Calculations on Hf(N(CH3)2)3Cp adsorbed on Si-terminated HfSi(210) (axes b < c < a) with rev-vdW-DF2 yield a ΔE_ZPE upon adsorption of 0.04 eV, a Bader net charge Q_ads of -0.11 e, an adsorption-induced work function shift Δφ for a surface area of 2.14 nm² per adsorbate of -0.80 eV and a highest-frequency harmonic mode of the adsorbate of 3150 cm-1.

With HSE06, we obtain for the F-Nb pair (F_O–Nb_Hf) in monoclinic HfO2 (charge +1, spin 1/2, on the O site with 3 Hf at a mean 2.08 Å, about C1 symmetry, nucleus: Nb with 6 O at 1.99 to 2.21 Å and 1 F at 2.22 Å, part of the defect and with the most spin) (remark: transition-metal guests' couplings missed their lab check; much of the isotropic part may be the PAW potential's error; the PAW potential put a test molecule's isotropic part far off; the orbital term is left out, and may be large) an A_iso(⁹³Nb) of -284 MHz.

With TASK on r2SCAN geometries, we obtain for InGaZnO4 (R3m) with As on 11.1% of the Zn sites (1.4×10²¹ cm⁻³) (crystal with Ga and Zn in separate layers, periodic array of neutral dopants, at the undoped r2SCAN lattice, site symmetry 1, no spin-orbit coupling) (remark: the same calculation in HSE06 missed its lab check; another form is close in energy, and other methods may prefer it) a Fermi level position above the VBM of 3.869 eV, an increase in the optical gap ΔEg,opt of 1.214 eV, a m*_opt (electrons) of 0.501 m_0 and an unscreened free-carrier plasma energy of 1.94 eV.

With r2SCAN with a full core hole, we obtain for an O atom (neighbours In at 2.04 Å (which has 6 O), In at 2.05 Å (5 O), In at 2.11 Å (6 O)) in In-Ga-Zn oxide (amorphous, 10:1:1 metal atomic ratio) (non-defective cell, melt-quench realization 5, spectrum broadened by 1 eV, photon energies calibrated using the experimental ZnO peak) (remark: such values missed their lab check; a learned potential made the glass) a X-ray absorption onset E_onset at the O K edge (0.25 Mb criterion) of 531.36 eV, a normalized first moment of the O K-edge XAS spectrum over 528–548 eV of 538.47 eV, a photon energy of the 1st of 3 absorption maxima at the oxygen K edge of 533.2 eV, a position of the 2nd of 3 oxygen K-edge absorption peaks of 537.2 eV and an O K-edge absorption peak energy (3rd of 3 peaks) of 539.2 eV.

Calculations on NbAl3 (I4/mmm) (D022 structure, in tension along [101], other stresses relaxed) with r2SCAN (remark: this method missed its lab check) yield an ideal tensile strength (ITS, first local maximum in true stress) of 23.0 GPa and an ideal strength to Young's modulus ratio of 0.084.

Calculations on F on O's site next to interstitial F in InGaZnO4 (P2/m) (with its cations ordered, on the O site with 2 Ga + 2 Zn neighbours at a mean 1.99 Å, net spin 2 μB at charge +2 and 1 μB at charge +1, in a metastable form at charge +1) with HISS + one-dimensional multiphonon theory with HSE06 coupling (remark: from an extrapolated curve; other routes probably dominate; such values missed their lab check badly, and real capture can be far faster) yield a direct MPE electron capture cross section at 300 K (initial charge +2) of 6.9e-24 cm².

Calculations on Y-doped wurtzite Al0.67Sc0.33N with Y on 16.7% of cation sites ((0001) film, equibiaxial strain -1%, one SQS realization, cell contents Al24Sc16Y8N48) with r2SCAN+rVV10 yield a mean qB(Al) of 2.48 e.

Calculations on O-doped GaSb (F-43m, 2.7×10²⁰ cm⁻³, 1.56% of Sb sites substituted) (supercell with periodic neutral dopants, lattice constants from r2SCAN+rVV10 for the undoped host, 3m site, no spin-orbit) with TASK on r2SCAN geometries (remark: not checked against measurements; another form is close in energy, and other methods may prefer it; the conduction band edge is ill-defined) yield a dopant-induced shift of the lowest CBM sublevel of -0.865 eV, a spectral weight of the lowest CBM-derived level of 22 %, a change in energy on doping of the second-lowest level arising from the conduction band edge splitting of 0.068 eV, an unfolded spectral weight of the second-lowest component of the split conduction band minimum of 56 %, an energy change from undoped to doped crystal for the third-lowest sublevel of the conduction band minimum of 0.147 eV and a third-lowest split CB-edge level spectral weight of 8 %.

Calculations on an In atom (bonded to 5 O; 3.64 Å from the defect) at interstitial H (charge -1; as H on metal; nearest metals Ga at 1.7 Å, In at 1.9 Å, Ga at 3.0 Å, In at 3.2 Å and In at 3.4 Å) in amorphous In-Ga oxide (In:Ga = 2:1) with r2SCAN (remark: such values missed their lab check, which had only other elements; a learned potential made the glass; the structure isn't a minimum in HSE06; usually not the lowest form at this charge) yield a C_Q(¹¹⁵In) of 246 MHz and an EFG asymmetry parameter η of 0.56.

With ωB97M-V//ωB97X-D3(BJ), we obtain for gaseous CrCp(CO)(NO) (name: carbonyl(cyclopentadienyl)(nitrosyl)chromium) (remark: spin-contaminated) an energy change of the anion on relaxation from the neutral geometry of -0.25 eV.

With HSE06, we obtain for Zn substituting for Si (Zn_Si) in zinc blende Si0.5Ge0.5 (an ordered alloy, charge -1, spin 1/2, about Cs symmetry, nucleus: Ge with 4 Si at 2.40 to 2.41 Å, 3.89 Å from the atom with the most spin, mean of 2 alike) (remark: probably depends on the cell's size; the isotropic part lacks core polarization) a smallest-magnitude principal value of the ⁷³Ge hyperfine tensor of -2.06 MHz, a ⁷³Ge A-tensor principal component (second largest in magnitude) of -2.23 MHz and a germanium-73 hyperfine interaction along the principal axis of strongest coupling of -8.51 MHz.

With transition-state theory on r2SCAN+rVV10, we obtain for one O atom on defective freestanding ML 1H-WSe2 (single Se vacancy in the top plane) (remark: not checked against measurements; a lower site may be missing; the highest hop lies on one face, not in the crossing; rough, by a factor of ten or more; no tunnelling) a log10 k in s⁻¹ for penetration from the landing site, arrival from above, 25 °C of -96.3, a log10 of the prefactor for crossing the barrier through the sheet in s⁻¹ (from where it lands from above, 25 °C) of 14.0, a log10 k in s⁻¹ for penetration from the landing site, arrival from above, 400 °C of -34.9 and a log10 of the prefactor for crossing the barrier through the sheet in s⁻¹ (from where it lands from above, 400 °C) of 13.9.